DFT results

| crystal | system | method | remark | result |
|---|---|---|---|---|
| pre-reaction complex of the gas-phase insertion NbI₅ + SiCl₂ → Nb(SiCl₂I)I₄ | multiplicity: singlet | ωB97X-D3(BJ) | - | Nb-I distance (bond that the reaction breaks) 2.86 Å; Nb-I Mayer bond order (bond that the reaction breaks) 0.74; Nb-Si distance (bond that the reaction forms) 3.69 Å; Nb-Si Mayer bond order (bond that the reaction forms) 0.04; Si-I distance (bond that the reaction forms) 2.68 Å; Si-I Mayer bond order (bond that the reaction forms) 0.70 |
| pre-reaction complex of the gas-phase insertion NbI₅ + SiF₂ → Nb(SiF₂I)I₄ | multiplicity: singlet | ωB97X-D3(BJ) | - | Nb-I distance (bond that the reaction breaks) 2.81 Å; Nb-I Mayer bond order (bond that the reaction breaks) 0.87; Nb-Si distance (bond that the reaction forms) 3.49 Å; Nb-Si Mayer bond order (bond that the reaction forms) 0.06; Si-I distance (bond that the reaction forms) 2.84 Å; Si-I Mayer bond order (bond that the reaction forms) 0.48 |
| gaseous NbI4 | name: niobium tetraiodide | ωB97X-D3(BJ) | - | Nb-I distance (center to ligand) 2.579 Å; smallest I-Nb-I angle 107 degrees; largest I-Nb-I angle 111 degrees |
| ligand-exchange intermediate for NbI₅(g) + AlH(CH₃)₂(g) → NbHI₄(g) + Al(CH₃)₂I(g) | 2S+1 = 1, both reactant-side and product-side bonds present | ωB97X-D3(BJ) | - | Nb-I distance (bond that the reaction breaks) 2.89 Å; Nb-I Mayer bond order (bond that the reaction breaks) 0.72; Al-H distance (bond that the reaction breaks) 1.73 Å; Al-H Mayer bond order (bond that the reaction breaks) 0.32; Nb-H distance (bond that the reaction forms) 1.83 Å; Nb-H Mayer bond order (bond that the reaction forms) 0.55 |
| entrance-channel complex of the gas-phase NbI₅ + AlH₃ → NbHI₄ + AlH₂I exchange reaction | multiplicity: singlet | ωB97X-D3(BJ) | - | Nb-I distance (bond that the reaction breaks) 2.75 Å; Nb-I Mayer bond order (bond that the reaction breaks) 0.94; Al-H distance (bond that the reaction breaks) 1.60 Å; Al-H Mayer bond order (bond that the reaction breaks) 0.94; Nb-H distance (bond that the reaction forms) 3.90 Å; Nb-H Mayer bond order (bond that the reaction forms) 0.00 |
| gaseous NbI⁻ | sextet, anion of: niobium monoiodide | ωB97X-D3(BJ) | a ground state's spin is unsure | Nb-I distance 2.774 Å |
| gas-phase TS for protolytic formation of Nb(HCOO)I₄ from NbI₅ and HCOOH with release of HI | on the S = 0 spin surface | ωB97X-D3(BJ) | - | Nb-I distance (breaking bond) 3.05 Å; Nb-I Mayer bond order (breaking bond) 0.51; H-O distance (breaking bond) 2.40 Å; H-O Mayer bond order (breaking bond) 0.00; Nb-O distance (forming bond) 1.91 Å; Nb-O Mayer bond order (forming bond) 0.88 |
| insertion reaction NbI₅ + SiF₂ → Nb(SiF₂I)I₄ in the gas phase | - | ωB97X-D3(BJ) | - | Nb-I distance (reacting bond in the first reactant) 2.60 Å; Nb-I Mayer bond order (reacting bond in the first reactant) 1.27; Hirshfeld charge on the Nb in the first reactant 0.46 e |
| Nb(C₂H₅)I₄···Zn(C₂H₅)I product complex formed by gas-phase ligand exchange between NbI₅ and Zn(C₂H₅)₂ | multiplicity: singlet | ωB97X-D3(BJ) | - | Nb-I distance (bond that the reaction breaks) 2.86 Å; Nb-I Mayer bond order (bond that the reaction breaks) 0.80; Zn-C distance (bond that the reaction breaks) 4.37 Å; Zn-C Mayer bond order (bond that the reaction breaks) 0.00; Nb-C distance (bond that the reaction forms) 2.06 Å; Nb-C Mayer bond order (bond that the reaction forms) 1.21 |